Relaxed structures from a DFT study of these cases:
- C on O's site with added H near the interface of amorphous HfO2 on amorphous InGaZnO4
- C on O's site near the interface of amorphous HfO2 on amorphous InGaZnO4

They can include metastable forms and reference structures, such as a clean host or a free molecule. Learned potentials proposed many of the starting structures, and made any amorphous part.

A periodic cell (CGa20HHf40In20O159Zn20, charge -1), relaxed in r2SCAN:
261
Lattice="11 0 0 0 11 0 0 0 26.3517" pbc="T T T"
O 7.863 1.031 0.062
O 6.011 8.406 0.156
In 1.694 9.315 0.262
O 4.337 5.715 0.449
O 5.136 0.093 0.468
Ga 0.843 4.341 0.74
O 3.401 8.268 0.709
In 9.502 2.173 0.899
O 10.337 5.593 0.867
Zn 5.189 2.025 1.014
O 0.182 7.956 1.17
O 7.649 9.784 1.538
O 7.163 5.464 1.694
Zn 6.927 7.515 1.658
In 4.808 9.584 1.845
In 1.875 1.061 1.932
In 9.688 9.528 1.905
O 0.735 10.3 1.903
Zn 7.26 0.614 2.045
O 0.723 2.845 2
O 1.8 5.387 2.008
O 3.637 2.175 2.229
Ga 8.98 5.551 2.232
In 3.628 6.568 2.247
O 6.648 2.473 2.257
O 8.746 7.478 2.345
O 9.223 3.709 2.616
Ga 0.652 6.797 2.551
O 9.211 0.943 2.742
O 5.299 7.766 2.848
Zn 6.174 4.211 2.882
O 3.217 10.502 2.893
Zn 2.912 3.788 2.953
O 1.992 7.851 3.194
O 5.874 10.922 3.312
O 4.5 4.855 3.438
Ga 1.647 9.659 3.613
O 10.417 5.955 3.662
Zn 4.258 1.005 3.787
Zn 8.17 2.456 3.77
In 0.038 3.846 3.814
O 10.254 9.317 3.979
O 1.23 0.649 4.135
O 7.579 6 4.536
O 1.903 4.025 4.604
In 9.028 7.627 4.561
In 10.19 0.377 4.68
In 5.67 7.106 4.817
Ga 6.735 10.352 4.834
O 6.843 3.229 4.957
O 3.583 6.582 5.003
O 7.172 8.623 5.021
O 10.14 2.621 5.236
O 8.134 0.514 5.37
O 3.773 2.121 5.385
O 2.078 9.449 5.446
In 3.628 4.512 5.673
O 5.426 0.021 5.926
Ga 7.256 4.77 5.856
Zn 5.59 2.033 5.988
Ga 2.876 7.887 6.026
In 2.051 0.675 6.115
O 5.588 5.421 6.368
O 9.835 7.563 6.502
O 10.993 10.845 6.607
O 4.655 8.308 6.658
Zn 0.313 8.867 6.805
Ga 10.754 3.06 6.947
Ga 8.142 0.959 7.176
O 0.113 4.809 7.344
O 8.381 4.857 7.309
O 1.713 7.404 7.318
Ga 4.805 10.018 7.32
O 1.188 2.038 7.52
O 6.684 2.057 7.578
Ga 9.786 6.091 7.558
Zn 5.446 6.842 7.735
O 3.14 10.725 7.728
O 3.254 4.373 7.796
O 9.406 2.186 7.933
Zn 1.756 5.634 8.111
O 8.718 10.601 8.24
O 7.134 7.249 8.595
O 5.958 10.333 8.666
In 10.62 0.428 8.819
In 7.773 3.494 8.829
O 0.567 9.392 8.793
Zn 2.221 2.309 9.12
Zn 5.671 1.194 9.189
In 7.673 9.12 9.172
Ga 2.303 10.008 9.234
O 4.395 6.442 9.309
O 10.155 6.629 9.344
Ga 4.329 4.454 9.368
O 4.144 2.43 9.531
O 6.171 4.597 9.761
O 1.595 0.519 9.999
O 3.668 9.05 10.021
O 1.97 5.903 10.057
Ga 10.915 8.232 10.091
O 7.037 2.163 10.267
O 1.08 3.155 10.454
In 6.282 6.636 10.476
O 8.885 3.984 10.575
Ga 3.097 7.292 10.555
O 9.312 8.942 10.635
O 9.755 0.949 10.7
Ga 9.521 5.694 10.823
O 6.569 8.755 11.025
O 5.573 0.389 11.203
O 1.414 8.227 11.161
O 3.67 4.256 11.324
Ga 4.966 9.678 11.261
In 7.782 0.595 11.407
Ga 1.675 4.632 11.354
In 4.21 2.037 11.637
In 10.319 2.778 11.55
O 8.05 6.394 11.623
Zn 7.144 3.484 11.78
O 10.893 5.183 11.893
O 4.538 6.893 11.866
Zn 1.654 0.501 11.977
In 8.496 8.416 12.543
Ga 4.404 5.266 12.697
O 4.279 9.356 12.918
O 0.613 10.189 12.907
O 7.858 2.054 12.97
O 6.06 4.472 13.042
Ga 1.025 8.437 13.085
O 8.237 10.462 13.09
C 3.085 1.226 13.154
O 0.118 1.859 13.206
O 1.68 4.265 13.256
O 10.354 7.529 13.269
O 1.939 6.828 13.45
Zn 10.1 0.131 13.469
Zn 5.427 8.044 13.622
Zn 7.635 5.729 13.659
O 7.188 7.578 13.872
O 9.298 4.695 13.962
Hf 0.099 5.732 13.966
Hf 1.821 2.575 14.196
Zn 3.719 10.695 14.165
O 4.113 5.518 14.495
Hf 7.685 1.083 14.779
H 1.007 10.812 14.801
O 1.61 8.721 15.019
O 5.947 2.315 15.214
O 9.414 0.158 15.315
Hf 2.845 7.087 15.302
Hf 5.357 4.211 15.425
O 4.629 8.053 15.409
O 7.071 5.208 15.624
O 1.064 0.205 15.694
O 8.772 2.494 15.819
O 0.671 2.721 15.832
O 3.362 2.928 15.763
O 1.638 5.488 15.83
O 10.196 6.073 15.831
O 6.466 10.839 15.836
Hf 8.949 4.481 16.079
O 3.946 10.599 16.086
Hf 4.742 1.326 16.573
Hf 10.375 1.343 16.658
Hf 5.652 9.157 16.759
Hf 1.074 9.482 16.891
O 7.33 8.063 17.002
O 2.237 7.691 17.253
O 10.602 8.107 17.302
Hf 1.904 3.373 17.364
O 5.276 4.359 17.393
Hf 0.493 6.264 17.413
O 10.755 4.203 17.504
O 10.432 10.576 17.826
O 8.187 4.72 17.94
O 4.937 7.447 17.976
O 5.94 1.514 18.124
Hf 6.58 6.161 18.142
O 3.5 2.243 18.224
Hf 8.863 8.711 18.206
O 9.331 1.942 18.325
O 2.279 10.185 18.29
O 1.056 1.85 18.36
O 2.012 5.086 18.556
O 5.074 9.935 18.619
O 7.897 10.405 18.672
Hf 3.464 8.474 19.057
Hf 5.194 3.249 19.212
Hf 9.732 3.797 19.242
O 10.515 6.018 19.3
O 7.987 7.172 19.255
Hf 9.562 0.419 19.64
Hf 2.519 0.798 19.62
O 5.725 5.333 19.739
Hf 6.256 0.228 19.829
O 1.597 7.759 19.78
O 9.889 8.831 20.033
O 6.799 2.562 20.24
O 4.512 1.278 20.38
Hf 1.31 5.727 20.38
O 8.559 4.777 20.518
O 0.437 0.156 20.554
O 2.922 9.945 20.636
O 0.382 3.961 20.658
O 4.193 7.611 20.73
O 9.614 2.214 20.775
O 4.075 3.823 20.802
Hf 9.193 6.676 20.903
O 8.052 0.179 21.009
Hf 0.697 9.114 21.079
O 2.207 1.953 21.325
O 5.939 9.893 21.507
Hf 4.612 5.715 21.611
Hf 7.54 3.562 21.8
O 0.087 6.948 21.773
Hf 0.32 2.213 21.855
O 7.88 7.796 21.918
O 2.483 5.891 21.992
Hf 4.065 2.316 22.319
O 6.445 5.196 22.306
Hf 4.113 9.209 22.281
Hf 7.852 9.755 22.438
O 2.012 8.663 22.621
O 10.054 9.522 22.595
O 3.983 0.217 22.852
O 6.104 2.425 22.901
O 8.87 5.53 22.862
O 5.035 7.374 23.133
O 4.092 4.272 23.226
O 8.674 2.837 23.325
O 0.566 0.793 23.455
O 0.359 3.378 23.508
Hf 1.486 6.926 23.453
Hf 7.197 6.693 23.584
O 8.48 0.058 24.047
O 7.194 8.729 24.155
O 3.2 2.101 24.296
Hf 9.646 4.397 24.378
Hf 10.37 10.395 24.4
O 3.902 9.261 24.536
O 6.086 0.28 24.574
Hf 7.239 1.987 24.607
O 0.049 6.001 24.6
O 2.913 6.331 24.716
Hf 4.084 0.234 24.884
O 5.848 5.819 24.915
O 0.587 8.609 24.921
Hf 1.158 2.054 24.998
Hf 3.96 4.345 25.189
O 8.465 6.343 25.254
Hf 4.539 7.412 25.348
O 5.519 3.044 25.724
O 8.195 3.595 25.659
Hf 7.252 10.002 25.805
O 10.758 0.792 25.936
O 10.719 3.332 25.934
Hf 10.132 7.255 25.887
O 9.276 9.22 25.917
O 2.222 3.683 26.022
O 2.343 0.381 26.138
Zn 6.816 4.822 26.273

A periodic cell (CGa20HHf40In20O159Zn20, charge +5), relaxed in r2SCAN:
261
Lattice="11 0 0 0 11 0 0 0 26.3517" pbc="T T T"
O 7.858 1.035 0.068
O 6.014 8.414 0.086
In 1.68 9.337 0.234
O 4.339 5.694 0.438
O 5.157 0.113 0.466
Ga 0.81 4.354 0.718
O 3.394 8.287 0.666
O 10.28 5.564 0.782
In 9.498 2.149 0.917
Zn 5.203 2.038 1.023
O 0.183 7.935 1.158
O 7.579 9.773 1.54
Zn 6.943 7.518 1.558
O 7.12 5.441 1.726
In 4.818 9.608 1.815
In 1.857 1.061 1.906
In 9.66 9.561 1.876
O 0.736 10.281 1.874
O 0.727 2.865 1.992
O 1.771 5.411 1.976
Zn 7.234 0.596 2.093
In 3.588 6.62 2.143
O 3.627 2.196 2.21
Ga 8.965 5.505 2.154
O 8.715 7.442 2.344
O 6.587 2.426 2.399
O 9.237 0.821 2.628
O 9.178 3.667 2.628
Ga 0.643 6.822 2.566
O 5.294 7.776 2.732
Zn 2.869 3.819 2.839
O 3.2 10.498 2.82
Zn 6.124 4.215 2.928
O 2.018 7.809 3.256
O 5.805 10.893 3.449
O 4.441 4.938 3.48
O 10.39 5.935 3.625
Ga 1.66 9.646 3.567
Zn 4.215 1.016 3.722
In 0.038 3.856 3.78
Zn 8.107 2.495 3.877
O 10.318 9.268 3.942
O 1.218 0.651 4.078
In 10.177 0.385 4.53
In 9.057 7.599 4.517
O 1.932 4.016 4.552
In 5.79 7.312 4.657
O 7.452 6.053 4.761
Ga 6.792 10.448 4.897
O 7.271 8.727 5.007
O 6.72 3.294 5.062
O 8.156 0.718 5.236
O 10.105 2.643 5.168
O 3.868 6.822 5.239
O 3.742 1.819 5.446
O 2.211 9.534 5.422
In 3.594 4.759 5.495
Ga 7.148 4.778 6.045
In 2.047 0.644 6.052
Zn 5.468 2.168 6.1
Ga 3.079 8.131 6.207
O 5.974 0.157 6.435
O 9.904 7.515 6.441
O 0.01 10.692 6.386
Zn 0.374 8.78 6.58
Ga 10.571 3.114 6.885
O 5.51 5.187 6.867
O 4.762 8.658 6.865
Ga 7.778 1.005 7.083
O 0.122 4.811 7.297
O 8.412 4.829 7.37
O 1.805 7.627 7.411
O 0.978 1.949 7.511
O 3.067 4.531 7.528
Ga 9.765 6.086 7.542
Zn 5.641 7.12 7.623
Ga 4.865 10.305 7.652
O 9.258 2.125 7.812
O 6.558 2.273 7.785
O 3.131 10.941 7.924
O 8.494 10.582 8.006
Zn 1.651 5.825 8.065
In 10.441 0.353 8.245
Zn 2.306 2.956 8.399
Ga 4.689 4.645 8.622
O 7.25 7.355 8.624
O 0.621 9.662 8.896
In 7.873 3.477 9.003
O 4.545 6.504 9.143
O 5.802 10.563 9.229
O 4.098 2.862 9.258
O 10.373 6.655 9.274
In 7.669 9.245 9.28
Ga 2.359 9.998 9.328
Zn 5.711 1.551 9.474
O 6.226 4.545 9.744
O 9.571 3.971 10.042
O 2.208 5.825 9.979
Ga 10.975 8.285 9.985
O 3.745 9.035 10.003
O 10.201 0.727 10.371
O 1.452 3.128 10.362
In 6.354 6.565 10.429
Ga 3.285 7.258 10.44
O 7.401 1.983 10.572
O 9.384 8.968 10.554
Zn 10.66 2.599 10.706
Ga 9.72 5.633 10.724
H 10.718 0.028 10.806
O 2.136 0.299 10.804
In 3.278 2.273 11.128
O 1.46 8.168 11.1
O 6.578 8.82 11.09
Ga 5.071 10.041 11.058
O 4.926 1.053 11.328
Ga 1.623 4.773 11.318
O 8.188 6.264 11.467
O 4.569 6.745 11.808
In 8.517 0.797 11.886
C 1.651 0.271 12.025
O 0.053 5.424 11.985
Zn 6.203 2.608 12.074
O 3.038 4.039 12.332
In 8.478 8.232 12.361
O 0.837 10.421 12.431
O 2.022 1.292 12.739
O 4.398 9.593 12.726
Ga 4.328 5.251 12.851
O 5.863 4.229 13.027
Ga 1.192 8.425 12.956
O 8.681 10.166 13.041
O 7.099 1.442 13.347
In 9.805 2.948 13.339
O 1.961 6.738 13.442
Zn 5.469 8.176 13.412
O 10.453 7.929 13.541
Zn 7.358 5.535 13.594
O 7.123 7.423 13.698
O 9.195 4.848 13.916
O 0.667 3.75 14.036
Hf 0.144 5.819 14.15
Zn 3.771 10.163 14.409
Zn 9.832 9.793 14.494
O 4.257 5.759 14.63
Hf 2.007 2.31 14.715
O 2 8.995 14.659
Hf 7.104 1.126 15.243
O 3.204 0.74 15.284
Hf 2.949 7.237 15.263
O 4.656 8.432 15.34
O 0.204 10.829 15.322
O 8.86 2.536 15.467
O 6.991 4.969 15.547
O 5.511 2.268 15.672
Hf 5.138 4.193 15.685
O 3.059 3.509 15.826
O 1.511 5.857 15.767
O 5.768 10.715 15.848
O 8.608 10.896 15.834
O 10.049 6.146 15.897
Hf 8.871 4.54 16.126
O 0.841 2.131 16.25
Hf 10.048 1.125 16.567
Hf 1.118 9.731 16.741
Hf 5.998 8.942 16.937
O 7.519 7.663 16.959
Hf 4.346 0.764 17.065
O 2.316 7.972 17.138
O 10.659 8.312 17.163
O 10.782 4.236 17.415
Hf 0.471 6.446 17.434
Hf 1.762 3.438 17.636
O 5.259 4.482 17.587
O 2.456 10.785 17.845
O 10.664 10.742 17.909
O 8.164 4.644 17.954
O 5.059 7.476 17.992
O 5.91 1.481 18.133
O 9.261 1.899 18.284
O 3.424 2.289 18.258
Hf 6.64 6.062 18.308
Hf 8.876 8.579 18.281
O 4.834 10.071 18.319
O 7.448 9.973 18.375
O 1.978 5.272 18.534
O 0.953 2.293 19.028
Hf 3.462 8.498 19.042
Hf 9.84 3.718 19.241
O 10.46 6.127 19.239
Hf 5.197 3.215 19.283
O 8.009 7.148 19.4
O 1.539 7.863 19.631
Hf 9.798 0.44 19.702
Hf 6.304 0.268 19.812
Hf 2.477 0.933 19.792
O 5.78 5.3 19.892
O 9.92 9.181 19.913
O 6.788 2.473 20.297
O 4.492 1.279 20.379
O 8.56 4.654 20.449
Hf 1.304 5.868 20.401
O 2.91 9.967 20.447
O 0.58 0.197 20.642
O 4.168 7.608 20.647
O 8.114 0.079 20.763
O 9.695 2.203 20.781
O 4.069 3.817 20.826
O 0.274 4.203 20.796
Hf 9.199 6.49 21.003
Hf 0.69 9.152 21.098
O 5.956 9.913 21.418
O 2.24 2.057 21.488
Hf 4.616 5.712 21.665
O 0.083 7.069 21.716
Hf 7.549 3.567 21.846
Hf 0.352 2.378 21.939
O 7.99 7.786 21.931
O 2.476 5.957 21.992
Hf 4.134 9.226 22.27
Hf 4.108 2.349 22.386
O 6.466 5.201 22.355
Hf 7.9 9.748 22.381
O 10.08 9.589 22.538
O 2.061 8.705 22.554
O 3.983 0.217 22.829
O 8.882 5.473 22.828
O 6.137 2.447 22.933
O 5.039 7.401 23.076
O 4.1 4.306 23.237
O 8.72 2.856 23.344
O 0.534 0.878 23.453
Hf 1.499 6.987 23.49
O 0.411 3.475 23.581
Hf 7.208 6.72 23.597
O 8.477 0.088 23.986
O 7.197 8.779 24.086
O 3.254 2.124 24.332
Hf 9.651 4.422 24.448
Hf 10.358 10.452 24.388
O 3.919 9.263 24.485
O 6.085 0.315 24.573
Hf 7.271 2.004 24.632
O 0.041 6.052 24.563
O 2.902 6.351 24.715
Hf 4.095 0.236 24.881
O 5.853 5.868 24.914
O 0.588 8.64 24.877
Hf 1.176 2.05 25.029
Hf 3.942 4.342 25.208
O 8.479 6.368 25.209
Hf 4.539 7.432 25.32
O 8.178 3.625 25.681
O 5.527 3.085 25.762
Hf 7.235 10.025 25.784
O 10.782 0.766 25.943
O 10.701 3.288 25.942
Hf 10.132 7.298 25.866
O 9.267 9.252 25.91
O 2.206 3.697 26.031
O 2.355 0.391 26.119
Zn 6.738 4.8 26.293

A periodic cell (CGa20HHf40In20O159Zn20, charge +5), relaxed in r2SCAN:
261
Lattice="11 0 0 0 11 0 0 0 26.3517" pbc="T T T"
O 7.85 1.028 0.063
O 6.013 8.427 0.069
In 1.678 9.35 0.236
O 4.357 5.689 0.431
O 5.157 0.12 0.457
Ga 0.821 4.374 0.718
O 3.392 8.295 0.654
O 10.292 5.581 0.794
In 9.47 2.173 0.898
Zn 5.197 2.041 1.007
O 0.188 7.95 1.17
Zn 6.966 7.537 1.522
O 7.586 9.77 1.539
O 7.129 5.457 1.718
In 4.811 9.617 1.802
In 1.856 1.082 1.898
In 9.665 9.572 1.879
O 0.732 10.297 1.879
O 0.773 2.903 2.006
O 1.785 5.439 1.972
Zn 7.228 0.588 2.086
In 3.588 6.634 2.11
O 3.638 2.212 2.212
Ga 8.972 5.521 2.162
O 6.598 2.427 2.361
O 8.719 7.453 2.354
O 9.226 0.86 2.636
O 9.192 3.683 2.611
Ga 0.656 6.843 2.579
O 5.299 7.777 2.683
Zn 2.872 3.834 2.832
O 3.197 10.523 2.798
Zn 6.131 4.201 2.884
O 2.03 7.831 3.273
O 5.802 10.885 3.439
O 4.477 4.96 3.476
O 10.407 5.95 3.632
Ga 1.669 9.675 3.565
Zn 4.216 1.018 3.72
Zn 8.13 2.474 3.827
In 0.044 3.869 3.775
O 10.308 9.284 3.954
O 1.198 0.674 4.072
In 10.169 0.388 4.55
O 1.942 4.049 4.55
In 5.836 7.184 4.545
In 9.072 7.603 4.529
O 7.527 5.99 4.721
Ga 6.775 10.396 4.886
O 6.763 3.243 5.04
O 7.23 8.666 5.017
O 8.145 0.667 5.213
O 10.107 2.661 5.159
O 3.927 6.835 5.232
O 3.736 1.841 5.437
O 2.256 9.604 5.402
In 3.607 4.778 5.481
In 2.01 0.692 6.041
Ga 7.219 4.718 6.013
Zn 5.475 2.161 6.069
Ga 3.084 8.153 6.137
O 5.945 0.145 6.4
O 10.989 10.729 6.444
O 9.879 7.534 6.463
Zn 0.35 8.812 6.619
O 5.569 5.16 6.8
Ga 10.59 3.137 6.873
Ga 7.787 1.021 7.035
O 4.699 8.652 6.954
O 0.121 4.834 7.345
O 1.782 7.606 7.274
O 8.426 4.818 7.38
O 1.001 2.002 7.489
O 3.119 4.587 7.528
Zn 5.73 7.123 7.498
Ga 9.747 6.105 7.565
Ga 4.81 10.34 7.595
O 9.258 2.138 7.756
O 6.556 2.26 7.758
O 3.095 10.994 7.916
Zn 1.672 5.862 8.032
O 8.428 10.601 8
In 10.384 0.351 8.342
Zn 2.363 2.988 8.33
Ga 4.813 4.575 8.533
O 7.291 7.387 8.572
O 0.612 9.588 8.847
In 7.936 3.402 9.012
O 4.686 6.448 9.035
O 4.162 2.845 9.196
O 5.635 10.524 9.241
O 10.301 6.718 9.299
In 7.509 9.311 9.26
Ga 2.304 10.095 9.287
Zn 5.74 1.518 9.474
O 6.302 4.511 9.71
Ga 10.731 8.406 9.946
O 2.141 6.1 9.984
O 9.585 4.001 10.079
O 1.555 3.303 10.24
O 3.446 8.993 10.217
O 10.337 0.822 10.35
Ga 3.581 7.148 10.298
Zn 10.802 2.609 10.426
In 6.499 6.513 10.363
O 7.433 1.897 10.527
O 9.189 9.109 10.542
O 2.132 0.33 10.81
Ga 9.766 5.647 10.759
H 1.852 8.573 11.031
In 3.3 2.341 11.08
O 6.467 8.809 11.076
Ga 4.999 10.066 11.128
O 4.899 1.051 11.337
Ga 1.676 4.897 11.265
O 0.986 8.241 11.327
O 8.247 6.311 11.5
O 4.709 6.688 11.745
In 8.772 0.729 11.772
O 0.102 5.444 12.003
C 1.708 0.342 12.055
Zn 6.307 2.53 12.062
O 3.093 4.143 12.226
In 8.407 8.285 12.389
O 1.066 10.465 12.636
O 2.02 1.459 12.669
Ga 4.441 5.222 12.827
O 4.356 9.567 12.781
O 5.939 4.174 13.009
O 8.697 10.176 13.083
Ga 1.041 8.548 13.236
O 7.203 1.365 13.28
In 9.835 2.924 13.271
Zn 5.442 8.144 13.421
O 1.916 6.864 13.508
Zn 7.393 5.519 13.613
O 7.093 7.4 13.71
O 10.343 7.937 13.701
O 9.211 4.811 13.922
O 0.686 3.759 14.047
Hf 0.153 5.787 14.179
Zn 3.813 10.149 14.489
O 4.256 5.732 14.595
Zn 9.677 9.712 14.646
Hf 1.979 2.29 14.73
O 1.976 9.017 14.85
Hf 7.105 1.099 15.171
O 3.179 0.734 15.291
Hf 2.951 7.209 15.309
O 4.652 8.397 15.359
O 0.129 10.769 15.379
O 8.807 2.481 15.508
O 5.524 2.252 15.629
O 6.987 4.962 15.559
Hf 5.134 4.17 15.681
O 3.052 3.478 15.836
O 1.524 5.816 15.791
O 5.727 10.701 15.822
O 10.051 6.089 15.917
O 8.533 10.842 15.904
Hf 8.859 4.487 16.128
O 0.803 2.1 16.261
Hf 10.005 1.09 16.588
Hf 1.098 9.695 16.782
Hf 6.005 8.953 16.95
O 7.534 7.686 16.957
Hf 4.338 0.762 17.066
O 2.318 7.924 17.195
O 10.648 8.264 17.185
O 10.78 4.209 17.436
Hf 0.458 6.4 17.45
Hf 1.748 3.407 17.647
O 5.251 4.473 17.58
O 10.572 10.681 17.944
O 2.424 10.778 17.868
O 8.166 4.629 17.961
O 5.075 7.477 18
O 5.895 1.481 18.132
O 9.266 1.892 18.317
O 3.416 2.275 18.27
Hf 6.655 6.061 18.299
Hf 8.88 8.606 18.291
O 4.809 10.074 18.31
O 7.413 9.969 18.408
O 1.975 5.237 18.552
O 0.943 2.262 19.045
Hf 3.464 8.485 19.048
Hf 5.194 3.215 19.279
Hf 9.841 3.713 19.26
O 10.472 6.097 19.263
O 8.025 7.142 19.385
Hf 9.798 0.442 19.735
O 1.543 7.852 19.665
Hf 6.301 0.273 19.819
Hf 2.479 0.917 19.803
O 5.79 5.294 19.881
O 9.904 9.139 19.96
O 6.789 2.472 20.29
O 4.493 1.28 20.388
Hf 1.314 5.851 20.414
O 8.566 4.661 20.463
O 2.923 9.956 20.459
O 0.583 0.179 20.66
O 4.176 7.596 20.652
O 8.11 0.085 20.778
O 9.688 2.206 20.813
O 4.068 3.821 20.823
O 0.287 4.186 20.812
Hf 9.204 6.503 21.003
Hf 0.689 9.135 21.114
O 5.955 9.913 21.422
O 2.243 2.052 21.494
Hf 4.627 5.709 21.66
O 0.089 7.054 21.738
Hf 7.551 3.559 21.841
Hf 0.359 2.378 21.949
O 7.975 7.785 21.922
O 2.487 5.952 22.004
Hf 4.136 9.226 22.267
Hf 4.108 2.349 22.383
O 6.476 5.198 22.352
Hf 7.903 9.744 22.383
O 2.064 8.7 22.569
O 10.079 9.581 22.558
O 3.979 0.218 22.828
O 8.894 5.492 22.84
O 6.138 2.441 22.926
O 5.045 7.402 23.081
O 4.111 4.306 23.233
O 8.71 2.87 23.358
O 0.539 0.878 23.466
Hf 1.505 6.981 23.495
O 0.41 3.477 23.59
Hf 7.221 6.718 23.595
O 8.478 0.091 23.99
O 7.213 8.775 24.087
O 3.257 2.129 24.334
Hf 10.358 10.457 24.397
Hf 9.655 4.428 24.454
O 3.922 9.264 24.481
O 6.084 0.312 24.563
Hf 7.261 2.007 24.633
O 0.051 6.051 24.581
O 2.911 6.345 24.721
Hf 4.094 0.237 24.874
O 5.864 5.867 24.906
O 0.591 8.643 24.886
Hf 1.178 2.058 25.038
Hf 3.949 4.342 25.202
O 8.484 6.367 25.223
Hf 4.548 7.434 25.302
O 5.54 3.085 25.749
O 8.195 3.614 25.706
Hf 7.241 10.03 25.775
Hf 10.139 7.302 25.874
O 9.272 9.257 25.916
O 10.776 0.781 25.954
O 10.713 3.302 25.954
O 2.215 3.705 26.034
O 2.355 0.399 26.119
Zn 6.754 4.809 26.286
